* CrAs2 (space group C2/m), (100) surface, 15.3 Å film: vdW-DF2 mean density of states in a window of roughly ±0.2 eV centred on E_F 0.539 states/eV per atom, spin polarization P close to the Fermi level -13.62 %, highest spin magnetic moment among all atomic sites 1.254 μB
* SnGaRu2Sc4 (space group R-3m): HSE06 mean density of states in a window of roughly ±0.4 eV centred on E_F 0.395 states/eV per atom
* Sn3Cu2Au (space group R-3): r2SCAN+SOC mean density of states in a window of roughly ±0.4 eV centred on E_F 0.316 states/eV per atom
* NiAlP, (110) film, about 12 Å thick (on the ordered crystal's own axes), with In for the outermost Al: r²SCAN work function Φ 4.3 eV